Calculated properties

| Crystal | Space group | Case | Functional | Remark | Result |
|---|---|---|---|---|---|
| Ca₂SbF₄ | P3̄m1 | species: F2 | r2SCAN | - | energy to give off F2 10.54 eV per molecule; mass that the first step gives off as F2 13.7 % |
| CsKAgF₆ | Cm | - | r2SCAN | - | energy to give off F2 1.09 eV per molecule; mass that the first step gives off as F2 4.8 % |
| SrBiF₇ | P2₁ | - | r2SCAN | - | energy to give off F2 1.63 eV per molecule; mass that the first step gives off as F2 8.8 % |
| RbCuF₄ | I4/mcm | - | r2SCAN | - | energy to give off F2 1.06 eV per molecule; mass that the first step gives off as F2 2.5 % |
| Cs2KAgF6 | Fm-3m | - | r2SCAN | - | energy to give off F2 3.23 eV per molecule; mass that the first step gives off as F2 3.6 % |
| KAg2F7 | C2/c | - | r2SCAN | - | energy to give off F2 1.08 eV per molecule; mass that the first step gives off as F2 2.4 % |
| CaBiF₇ | P2₁/m | - | r2SCAN | the crystal is unstable | energy to give off F2 1.40 eV per molecule |
| Cu(BF4)F2 | C2/m | - | r2SCAN | - | energy to give off F2 1.82 eV per molecule; mass that the first step gives off as F2 10.1 % |
| PbMgF₆ | R3̄ | - | r2SCAN+rVV10 | - | energy to give off F2 2.83 eV per molecule; mass that the first step gives off as F2 5.5 % |
| PdTiF₈ | C2 | - | r2SCAN | - | energy to give off F2 1.92 eV per molecule; mass that the first step gives off as F2 6.2 % |
| AgTiF6 | P-1 | - | r2SCAN | - | energy to give off F2 2.76 eV per molecule; mass that the first step gives off as F2 7.0 % |